CHf2Ru6 (Fm-3m, cubic) / MACE-MPA-0 (machine-learned potential) / bulk modulus: 245 GPa
AgCu2 (Immm) / WC / density of states within about 0.2 eV of the Fermi level: 0.268 states/eV per atom / mean Fermi velocity: 10.91 10⁵ m/s / Drude plasma energy (mean over directions): 8.755 eV / resistivity times mean free path, ρλ (mean over directions): 7.568 10⁻¹⁶ Ω m²
Ga6N2P2SbAs (P1) / r2SCAN+SOC / density of states within about 0.4 eV of the Fermi level: 0.042 states/eV per atom
O6PbSSr (P312, trigonal) / PET-MAD-S 1.6 (machine-learned potential) / bulk modulus: 104 GPa